Relaxed structures from a DFT study of the reaction ZnEt2 → ZnEt* + Et* (dissociative adsorption) on bare Cu(110)

They can include metastable forms and reference structures, such as a clean host or a free molecule. Learned potentials proposed many of the starting structures, and made any amorphous part.

A slab (C4Cu72H10Zn), relaxed in r2SCAN+rVV10 with the first 24 atoms held:
87
Lattice="10.07 0 0 0 10.6809 0 0 0 25" pbc="T T F"
Cu 1.259 1.78 6
Cu 3.776 1.78 6
Cu 6.294 1.78 6
Cu 8.811 1.78 6
Cu 1.259 5.34 6
Cu 3.776 5.34 6
Cu 6.294 5.34 6
Cu 8.811 5.34 6
Cu 1.259 8.901 6
Cu 3.776 8.901 6
Cu 6.294 8.901 6
Cu 8.811 8.901 6
Cu 0 0 7.259
Cu 2.518 0 7.259
Cu 5.035 0 7.259
Cu 7.552 0 7.259
Cu 0 3.56 7.259
Cu 2.518 3.56 7.259
Cu 5.035 3.56 7.259
Cu 7.552 3.56 7.259
Cu 0 7.121 7.259
Cu 2.518 7.121 7.259
Cu 5.035 7.121 7.259
Cu 7.552 7.121 7.259
Cu 1.261 1.779 8.512
Cu 3.778 1.784 8.517
Cu 6.295 1.781 8.525
Cu 8.806 1.778 8.518
Cu 1.259 5.341 8.501
Cu 3.774 5.335 8.522
Cu 6.294 5.341 8.526
Cu 8.813 5.346 8.522
Cu 1.256 8.902 8.512
Cu 3.781 8.903 8.518
Cu 6.293 8.899 8.525
Cu 8.81 8.897 8.517
Cu 10.069 3.551 9.745
Cu 2.518 7.13 9.745
Cu 2.523 0.002 9.755
Cu 5.036 0.012 9.763
Cu 2.52 3.549 9.811
Cu 5.034 3.56 9.767
Cu 7.552 3.56 9.765
Cu 5.035 7.121 9.765
Cu 7.553 7.121 9.767
Cu 10.067 7.132 9.811
Cu 7.551 10.669 9.763
Cu 10.064 10.679 9.755
Cu 1.259 5.34 10.998
Cu 1.259 1.77 11.059
Cu 3.764 1.796 11.093
Cu 6.293 1.771 11.08
Cu 8.797 1.76 11.065
Cu 3.78 5.331 11.08
Cu 6.293 5.341 11.085
Cu 8.807 5.35 11.079
Cu 1.257 8.911 11.059
Cu 3.789 8.921 11.065
Cu 6.294 8.91 11.08
Cu 8.823 8.885 11.093
Cu 0.001 0.006 12.208
Cu 5.033 0.01 12.222
Cu 10.028 3.529 12.171
Cu 5.053 3.553 12.207
Cu 7.548 3.551 12.216
Cu 5.039 7.13 12.216
Cu 7.534 7.128 12.208
Cu 2.559 7.152 12.171
Cu 2.516 10.676 12.208
Cu 7.554 10.671 12.222
Cu 2.483 3.566 12.341
Cu 0.035 7.114 12.341
Zn 1.259 5.341 13.489
H 2.632 2.895 14.22
H 9.962 7.794 14.225
C 2.3 3.898 14.555
H 4.281 4.806 14.584
H 8.291 5.905 14.573
C 0.213 6.786 14.552
H 1.478 3.658 15.239
H 1.036 7.014 15.24
C 3.452 4.604 15.27
C 9.125 6.084 15.26
H 9.415 5.108 15.659
H 3.149 5.569 15.687
H 3.842 3.999 16.095
H 8.745 6.68 16.096

A slab (C4Cu72H10Zn), relaxed in r2SCAN+rVV10 with the first 24 atoms held:
87
Lattice="10.07 0 0 0 10.6809 0 0 0 25" pbc="T T F"
Cu 1.259 1.78 6
Cu 3.776 1.78 6
Cu 6.294 1.78 6
Cu 8.811 1.78 6
Cu 1.259 5.34 6
Cu 3.776 5.34 6
Cu 6.294 5.34 6
Cu 8.811 5.34 6
Cu 1.259 8.901 6
Cu 3.776 8.901 6
Cu 6.294 8.901 6
Cu 8.811 8.901 6
Cu 0 0 7.259
Cu 2.518 0 7.259
Cu 5.035 0 7.259
Cu 7.552 0 7.259
Cu 0 3.56 7.259
Cu 2.518 3.56 7.259
Cu 5.035 3.56 7.259
Cu 7.552 3.56 7.259
Cu 0 7.121 7.259
Cu 2.518 7.121 7.259
Cu 5.035 7.121 7.259
Cu 7.552 7.121 7.259
Cu 1.259 1.781 8.501
Cu 3.774 1.786 8.52
Cu 6.294 1.781 8.524
Cu 8.813 1.775 8.522
Cu 1.262 5.342 8.512
Cu 3.777 5.337 8.517
Cu 6.294 5.339 8.524
Cu 8.807 5.343 8.518
Cu 1.256 8.899 8.512
Cu 3.781 8.898 8.517
Cu 6.293 8.901 8.524
Cu 8.81 8.903 8.518
Cu -0.001 3.571 9.746
Cu 2.518 10.671 9.743
Cu 5.036 -0.001 9.763
Cu 2.519 3.573 9.813
Cu 5.033 3.561 9.769
Cu 7.552 3.562 9.764
Cu 2.522 7.118 9.755
Cu 5.037 7.108 9.762
Cu 7.552 7.131 9.764
Cu 10.065 7.121 9.756
Cu 7.554 10.679 9.765
Cu 10.067 10.67 9.809
Cu 1.258 1.781 10.999
Cu 3.778 1.789 11.075
Cu 6.294 1.78 11.081
Cu 8.806 1.772 11.077
Cu 3.764 5.326 11.092
Cu 6.294 5.349 11.081
Cu 1.258 5.35 11.063
Cu 8.8 5.359 11.068
Cu 1.256 8.89 11.06
Cu 3.791 8.878 11.062
Cu 6.296 8.891 11.08
Cu 8.824 8.916 11.093
Cu 5.054 3.569 12.208
Cu 7.55 3.566 12.215
Cu 10.029 3.583 12.176
Cu 0.002 7.118 12.211
Cu 2.516 7.127 12.208
Cu 5.034 7.111 12.222
Cu 7.555 7.13 12.222
Cu 2.561 10.644 12.167
Cu 5.039 10.671 12.213
Cu 7.536 10.676 12.205
Cu 0.038 0.012 12.334
Cu 2.479 3.563 12.348
Zn 1.303 1.788 13.492
H 9.582 10.35 14.172
H 2.572 4.31 14.306
H 4.583 2.838 14.366
C 2.445 3.235 14.52
C 0.289 0.358 14.576
H 1.826 9.524 14.868
H 3.705 1.549 15.146
C 3.746 2.637 15.051
H 9.759 1.069 15.157
H 1.664 3.24 15.293
C 1.238 10.231 15.459
H 1.942 0.195 15.989
H 4.018 3.053 16.026
H 0.692 9.656 16.214

A slab (C4Cu72H10Zn), relaxed in r2SCAN+rVV10 with the first 24 atoms held:
87
Lattice="10.07 0 0 0 10.6809 0 0 0 25" pbc="T T F"
Cu 1.259 1.78 6
Cu 3.776 1.78 6
Cu 6.294 1.78 6
Cu 8.811 1.78 6
Cu 1.259 5.34 6
Cu 3.776 5.34 6
Cu 6.294 5.34 6
Cu 8.811 5.34 6
Cu 1.259 8.901 6
Cu 3.776 8.901 6
Cu 6.294 8.901 6
Cu 8.811 8.901 6
Cu 0 0 7.259
Cu 2.518 0 7.259
Cu 5.035 0 7.259
Cu 7.552 0 7.259
Cu 0 3.56 7.259
Cu 2.518 3.56 7.259
Cu 5.035 3.56 7.259
Cu 7.552 3.56 7.259
Cu 0 7.121 7.259
Cu 2.518 7.121 7.259
Cu 5.035 7.121 7.259
Cu 7.552 7.121 7.259
Cu 1.258 1.778 8.505
Cu 3.781 1.778 8.518
Cu 6.292 1.776 8.525
Cu 8.808 1.773 8.51
Cu 1.258 5.343 8.506
Cu 3.781 5.343 8.52
Cu 6.292 5.345 8.523
Cu 8.808 5.347 8.507
Cu 1.254 8.9 8.514
Cu 3.774 8.901 8.526
Cu 6.296 8.9 8.524
Cu 8.817 8.9 8.528
Cu 2.529 3.56 9.749
Cu 7.541 3.561 9.75
Cu 10.066 3.56 9.739
Cu 2.519 0.009 9.757
Cu 10.067 0.01 9.812
Cu 5.03 3.561 9.765
Cu 2.518 7.113 9.757
Cu 5.034 7.123 9.766
Cu 7.556 7.126 9.775
Cu 10.068 7.11 9.814
Cu 5.036 10.678 9.765
Cu 7.555 10.676 9.767
Cu 1.274 1.801 11.04
Cu 8.796 1.8 11.049
Cu 1.274 5.32 11.039
Cu 8.797 5.321 11.045
Cu 1.26 8.903 11.026
Cu 3.772 1.774 11.086
Cu 6.282 1.788 11.079
Cu 3.768 5.349 11.089
Cu 6.278 5.333 11.077
Cu 3.786 8.902 11.076
Cu 6.298 8.899 11.087
Cu 8.828 8.901 11.112
Cu 5.034 0 12.221
Cu 7.533 0.016 12.2
Cu -0.001 3.562 12.188
Cu 2.517 3.561 12.21
Cu 5.025 3.561 12.224
Cu 7.544 3.563 12.211
Cu 5.022 7.12 12.223
Cu 7.526 7.099 12.208
Cu 2.512 7.161 12.217
Cu 2.52 10.648 12.211
Cu 10.056 0.142 12.314
Cu 10.066 6.969 12.323
Zn 0.714 8.884 13.45
H 9.942 0.861 14.217
H 0.219 6.101 14.323
H 7.922 6.786 14.405
H 2.369 0.855 14.517
C 10.065 7.164 14.483
C 0.387 10.619 14.541
C 8.645 7.35 15.016
H 8.318 8.392 15.001
C 1.708 0.322 15.212
H 0.736 7.453 15.244
H 9.756 10.175 15.257
H 2.264 10.131 15.568
H 8.537 6.979 16.041
H 1.548 0.981 16.071

A slab (C4Cu72H10Zn), relaxed in r2SCAN+rVV10 with the first 24 atoms held:
87
Lattice="10.07 0 0 0 10.6809 0 0 0 25" pbc="T T F"
Cu 1.259 1.78 6
Cu 3.776 1.78 6
Cu 6.294 1.78 6
Cu 8.811 1.78 6
Cu 1.259 5.34 6
Cu 3.776 5.34 6
Cu 6.294 5.34 6
Cu 8.811 5.34 6
Cu 1.259 8.901 6
Cu 3.776 8.901 6
Cu 6.294 8.901 6
Cu 8.811 8.901 6
Cu 0 0 7.259
Cu 2.518 0 7.259
Cu 5.035 0 7.259
Cu 7.552 0 7.259
Cu 0 3.56 7.259
Cu 2.518 3.56 7.259
Cu 5.035 3.56 7.259
Cu 7.552 3.56 7.259
Cu 0 7.121 7.259
Cu 2.518 7.121 7.259
Cu 5.035 7.121 7.259
Cu 7.552 7.121 7.259
Cu 1.256 1.779 8.512
Cu 3.781 1.778 8.518
Cu 6.293 1.781 8.524
Cu 8.81 1.784 8.517
Cu 1.259 5.341 8.501
Cu 3.774 5.346 8.522
Cu 6.293 5.341 8.525
Cu 8.813 5.335 8.521
Cu 1.261 8.902 8.512
Cu 3.777 8.897 8.517
Cu 6.294 8.9 8.524
Cu 8.806 8.903 8.518
Cu 2.519 3.551 9.745
Cu 10.069 7.13 9.745
Cu 7.552 0.012 9.762
Cu 10.065 0.002 9.755
Cu 10.068 3.55 9.81
Cu 5.036 3.561 9.764
Cu 7.554 3.56 9.766
Cu 2.52 7.131 9.811
Cu 5.033 7.121 9.767
Cu 7.552 7.12 9.764
Cu 2.523 10.679 9.755
Cu 5.036 10.669 9.762
Cu 1.259 5.34 10.999
Cu 1.257 1.769 11.058
Cu 3.79 1.76 11.064
Cu 6.295 1.771 11.079
Cu 8.823 1.796 11.092
Cu 3.78 5.35 11.08
Cu 6.294 5.341 11.085
Cu 8.807 5.331 11.079
Cu 1.26 8.912 11.059
Cu 3.764 8.885 11.093
Cu 6.293 8.91 11.079
Cu 8.798 8.921 11.064
Cu 2.516 0.006 12.208
Cu 7.554 0.009 12.221
Cu 2.56 3.528 12.17
Cu 5.04 3.551 12.215
Cu 7.535 3.552 12.207
Cu 5.053 7.129 12.207
Cu 7.548 7.13 12.215
Cu 10.029 7.152 12.171
Cu 0.001 10.676 12.207
Cu 5.034 10.671 12.221
Cu 0.036 3.567 12.339
Cu 2.482 7.114 12.341
Zn 1.26 5.34 13.491
H 9.959 2.891 14.218
H 2.628 7.792 14.221
C 0.226 3.89 14.557
H 8.322 4.811 14.6
H 4.275 5.879 14.594
C 2.296 6.789 14.556
H 1.052 3.645 15.234
H 1.469 7.028 15.235
C 9.151 4.596 15.282
C 3.445 6.084 15.277
H 3.138 5.121 15.694
H 9.462 5.554 15.708
H 8.757 3.987 16.103
H 3.834 6.689 16.102

A slab (C4Cu72H10Zn), relaxed in r2SCAN+rVV10 with the first 24 atoms held:
87
Lattice="10.07 0 0 0 10.6809 0 0 0 25" pbc="T T F"
Cu 1.259 1.78 6
Cu 3.776 1.78 6
Cu 6.294 1.78 6
Cu 8.811 1.78 6
Cu 1.259 5.34 6
Cu 3.776 5.34 6
Cu 6.294 5.34 6
Cu 8.811 5.34 6
Cu 1.259 8.901 6
Cu 3.776 8.901 6
Cu 6.294 8.901 6
Cu 8.811 8.901 6
Cu 0 0 7.259
Cu 2.518 0 7.259
Cu 5.035 0 7.259
Cu 7.552 0 7.259
Cu 0 3.56 7.259
Cu 2.518 3.56 7.259
Cu 5.035 3.56 7.259
Cu 7.552 3.56 7.259
Cu 0 7.121 7.259
Cu 2.518 7.121 7.259
Cu 5.035 7.121 7.259
Cu 7.552 7.121 7.259
Cu 1.259 1.784 8.515
Cu 3.776 1.78 8.521
Cu 6.294 1.786 8.516
Cu 8.811 1.793 8.521
Cu 1.261 5.337 8.522
Cu 3.776 5.34 8.536
Cu 6.292 5.336 8.522
Cu 8.811 5.332 8.523
Cu 1.256 8.9 8.521
Cu 3.777 8.902 8.518
Cu 6.296 8.899 8.522
Cu 8.811 8.896 8.52
Cu -0.001 0.003 9.756
Cu 2.515 0.002 9.758
Cu 5.038 0.004 9.759
Cu 7.552 0.003 9.756
Cu 0.007 3.562 9.795
Cu 2.514 3.556 9.765
Cu 5.036 3.557 9.766
Cu 7.548 3.562 9.801
Cu 0.005 7.114 9.767
Cu 2.517 7.122 9.76
Cu 5.035 7.12 9.762
Cu 7.547 7.115 9.766
Cu 1.249 1.786 11.075
Cu 3.776 1.767 11.066
Cu 6.305 1.786 11.077
Cu 8.811 1.763 11.054
Cu 1.249 5.328 11.099
Cu 3.774 5.341 11.081
Cu 6.3 5.329 11.099
Cu 8.81 5.354 11.064
Cu 1.264 8.906 11.067
Cu 3.775 8.915 11.069
Cu 6.288 8.907 11.068
Cu 8.81 8.902 11.067
Cu 2.514 0.004 12.213
Cu 5.037 0.003 12.215
Cu 2.513 3.532 12.221
Cu 5.041 3.529 12.221
Cu 0.003 7.146 12.209
Cu 2.516 7.145 12.226
Cu 7.545 7.142 12.21
Cu 5.033 7.151 12.226
Cu 0.001 10.666 12.205
Cu 7.551 10.668 12.206
Cu 10.021 3.549 12.31
Cu 7.599 3.557 12.311
Zn 3.758 5.336 13.534
C 8.866 3.551 14.019
H 7.856 3.143 14.245
H 9.524 2.743 14.372
H 8.419 5.637 14.447
H 0.045 5.215 14.666
C 9.092 4.846 14.791
H 6.073 4.547 15.407
H 6.001 6.303 15.39
C 4.044 5.343 15.487
C 5.533 5.408 15.811
H 3.584 4.442 15.901
H 8.917 4.71 15.864
H 3.508 6.205 15.894
H 5.716 5.426 16.892

A slab (C4Cu72H10Zn), relaxed in r2SCAN+rVV10 with the first 24 atoms held:
87
Lattice="10.07 0 0 0 10.6809 0 0 0 25" pbc="T T F"
Cu 1.259 1.78 6
Cu 3.776 1.78 6
Cu 6.294 1.78 6
Cu 8.811 1.78 6
Cu 1.259 5.34 6
Cu 3.776 5.34 6
Cu 6.294 5.34 6
Cu 8.811 5.34 6
Cu 1.259 8.901 6
Cu 3.776 8.901 6
Cu 6.294 8.901 6
Cu 8.811 8.901 6
Cu 0 0 7.259
Cu 2.518 0 7.259
Cu 5.035 0 7.259
Cu 7.552 0 7.259
Cu 0 3.56 7.259
Cu 2.518 3.56 7.259
Cu 5.035 3.56 7.259
Cu 7.552 3.56 7.259
Cu 0 7.121 7.259
Cu 2.518 7.121 7.259
Cu 5.035 7.121 7.259
Cu 7.552 7.121 7.259
Cu 1.256 1.782 8.522
Cu 3.776 1.779 8.517
Cu 6.297 1.781 8.521
Cu 8.811 1.785 8.52
Cu 1.26 5.345 8.521
Cu 3.777 5.341 8.535
Cu 6.291 5.344 8.522
Cu 8.811 5.349 8.523
Cu 1.259 8.895 8.516
Cu 3.776 8.901 8.52
Cu 6.294 8.897 8.515
Cu 8.811 8.888 8.521
Cu 0.005 3.566 9.765
Cu 2.518 3.561 9.76
Cu 5.035 3.558 9.76
Cu 7.547 3.568 9.767
Cu 0.005 7.119 9.8
Cu 2.517 7.124 9.765
Cu 5.038 7.125 9.764
Cu 7.546 7.119 9.795
Cu -0.001 10.678 9.755
Cu 2.515 10.677 9.758
Cu 5.038 10.678 9.757
Cu 7.553 10.678 9.756
Cu 1.263 1.773 11.066
Cu 3.777 1.765 11.068
Cu 6.289 1.775 11.067
Cu 8.812 1.779 11.067
Cu 3.778 5.34 11.079
Cu 8.812 5.328 11.065
Cu 1.253 5.351 11.098
Cu 6.303 5.355 11.099
Cu 1.247 8.896 11.075
Cu 3.777 8.915 11.064
Cu 6.303 8.894 11.075
Cu 8.811 8.918 11.054
Cu 0.001 0.013 12.206
Cu 7.551 0.014 12.205
Cu 0.009 3.539 12.209
Cu 2.519 3.527 12.223
Cu 5.037 3.536 12.224
Cu 7.549 3.536 12.21
Cu 5.038 7.148 12.221
Cu 2.513 7.154 12.219
Cu 2.514 10.677 12.214
Cu 5.038 10.677 12.213
Cu 7.601 7.135 12.311
Cu 10.023 7.124 12.309
Zn 3.788 5.348 13.532
C 8.757 7.133 14.019
H 9.793 7.48 14.236
H 9.078 5.018 14.429
H 8.153 7.976 14.381
H 7.422 5.55 14.696
C 8.468 5.851 14.794
H 1.53 4.254 15.285
H 1.402 6.002 15.378
C 3.453 5.269 15.475
C 1.96 5.142 15.758
H 4.008 4.411 15.866
H 8.682 5.972 15.862
H 3.873 6.169 15.932
H 1.751 5.069 16.831

A slab (C4Cu72H10Zn), relaxed in r2SCAN+rVV10 with the first 24 atoms held:
87
Lattice="10.07 0 0 0 10.6809 0 0 0 25" pbc="T T F"
Cu 1.259 1.78 6
Cu 3.776 1.78 6
Cu 6.294 1.78 6
Cu 8.811 1.78 6
Cu 1.259 5.34 6
Cu 3.776 5.34 6
Cu 6.294 5.34 6
Cu 8.811 5.34 6
Cu 1.259 8.901 6
Cu 3.776 8.901 6
Cu 6.294 8.901 6
Cu 8.811 8.901 6
Cu 0 0 7.259
Cu 2.518 0 7.259
Cu 5.035 0 7.259
Cu 7.552 0 7.259
Cu 0 3.56 7.259
Cu 2.518 3.56 7.259
Cu 5.035 3.56 7.259
Cu 7.552 3.56 7.259
Cu 0 7.121 7.259
Cu 2.518 7.121 7.259
Cu 5.035 7.121 7.259
Cu 7.552 7.121 7.259
Cu 1.256 1.781 8.522
Cu 3.776 1.779 8.518
Cu 6.297 1.781 8.521
Cu 8.811 1.785 8.519
Cu 1.261 5.344 8.521
Cu 3.777 5.34 8.536
Cu 6.291 5.344 8.522
Cu 8.811 5.349 8.522
Cu 1.259 8.896 8.515
Cu 3.776 8.901 8.52
Cu 6.294 8.896 8.516
Cu 8.811 8.889 8.52
Cu 0.006 3.567 9.767
Cu 2.518 3.559 9.761
Cu 5.035 3.558 9.76
Cu 7.547 3.566 9.765
Cu 0.005 7.119 9.795
Cu 2.516 7.123 9.765
Cu 5.037 7.123 9.764
Cu 7.546 7.119 9.797
Cu -0.001 10.679 9.755
Cu 2.515 10.678 9.759
Cu 5.038 10.678 9.758
Cu 7.553 10.679 9.756
Cu 1.266 1.775 11.068
Cu 3.777 1.766 11.07
Cu 6.287 1.777 11.069
Cu 8.811 1.78 11.066
Cu 3.776 5.34 11.081
Cu 6.302 5.349 11.097
Cu 8.812 5.326 11.061
Cu 1.251 5.353 11.098
Cu 1.245 8.898 11.072
Cu 3.778 8.914 11.064
Cu 6.306 8.896 11.075
Cu 8.81 8.92 11.054
Cu 0.001 0.016 12.205
Cu 7.551 0.016 12.205
Cu 0.009 3.535 12.209
Cu 2.522 3.533 12.23
Cu 5.03 3.54 12.232
Cu 7.546 3.537 12.209
Cu 5.044 7.148 12.216
Cu 2.506 7.159 12.213
Cu 2.515 10.674 12.215
Cu 5.038 10.677 12.214
Cu 7.6 7.124 12.305
Cu 10.017 7.129 12.31
Zn 3.777 5.333 13.538
C 8.825 7.097 14.015
H 7.871 7.598 14.281
H 9.571 7.833 14.356
H 8.157 5.079 14.481
H 9.903 5.276 14.541
C 8.954 5.774 14.762
H 3.231 7.897 15.233
H 1.755 6.939 15.263
C 3.579 5.753 15.456
C 2.761 7.021 15.689
H 8.903 5.919 15.848
H 3.11 4.885 15.93
H 4.585 5.845 15.876
H 2.639 7.236 16.757

A slab (C4Cu72H10Zn), relaxed in r2SCAN+rVV10 with the first 24 atoms held:
87
Lattice="10.07 0 0 0 10.6809 0 0 0 25" pbc="T T F"
Cu 1.259 1.78 6
Cu 3.776 1.78 6
Cu 6.294 1.78 6
Cu 8.811 1.78 6
Cu 1.259 5.34 6
Cu 3.776 5.34 6
Cu 6.294 5.34 6
Cu 8.811 5.34 6
Cu 1.259 8.901 6
Cu 3.776 8.901 6
Cu 6.294 8.901 6
Cu 8.811 8.901 6
Cu 0 0 7.259
Cu 2.518 0 7.259
Cu 5.035 0 7.259
Cu 7.552 0 7.259
Cu 0 3.56 7.259
Cu 2.518 3.56 7.259
Cu 5.035 3.56 7.259
Cu 7.552 3.56 7.259
Cu 0 7.121 7.259
Cu 2.518 7.121 7.259
Cu 5.035 7.121 7.259
Cu 7.552 7.121 7.259
Cu 1.259 1.78 8.521
Cu 3.777 1.784 8.516
Cu 6.293 1.793 8.518
Cu 8.811 1.784 8.515
Cu 1.259 5.339 8.536
Cu 3.773 5.337 8.523
Cu 6.294 5.333 8.524
Cu 8.814 5.337 8.52
Cu 1.259 8.901 8.518
Cu 3.779 8.9 8.523
Cu 6.293 8.896 8.521
Cu 8.809 8.9 8.521
Cu 2.521 0.003 9.758
Cu 5.036 0.003 9.759
Cu 7.55 0.004 9.756
Cu 10.068 0.003 9.757
Cu 2.52 3.556 9.765
Cu 5.029 3.565 9.797
Cu 7.559 3.565 9.796
Cu 10.068 3.557 9.765
Cu 0.001 7.12 9.762
Cu 2.518 7.12 9.763
Cu 5.029 7.115 9.767
Cu 7.558 7.115 9.767
Cu 6.292 1.765 11.047
Cu 1.261 1.765 11.065
Cu 3.784 1.789 11.077
Cu 8.801 1.784 11.072
Cu 1.259 5.339 11.08
Cu 3.786 5.326 11.102
Cu 8.805 5.327 11.1
Cu 6.295 5.356 11.068
Cu 1.262 8.915 11.069
Cu 3.77 8.903 11.071
Cu 6.292 8.903 11.069
Cu 8.814 8.909 11.064
Cu 2.52 0.005 12.216
Cu 10.068 0.004 12.214
Cu 2.519 3.536 12.227
Cu 10.064 3.52 12.22
Cu 2.517 7.14 12.229
Cu 5.032 7.141 12.212
Cu 7.555 7.143 12.212
Cu 10.068 7.159 12.219
Cu 5.029 10.667 12.206
Cu 7.556 10.666 12.206
Cu 5.083 3.541 12.31
Cu 7.504 3.541 12.308
Zn 1.236 5.32 13.533
C 6.303 3.5 14.013
H 5.418 4.095 14.308
H 7.135 4.156 14.326
H 5.482 1.542 14.498
H 7.24 1.6 14.518
C 6.339 2.171 14.76
H 8.778 5.906 15.181
H 9.734 7.379 15.242
C 0.847 5.556 15.453
C 9.645 6.372 15.662
H 6.322 2.32 15.845
H 0.763 4.562 15.901
H 1.712 6.047 15.908
H 9.401 6.485 16.724
